Simulation summary

Fe1 Ru1(101̄0) slab [P6₃/mmc]
functional: r2SCAN
electron work function: 4.52 eV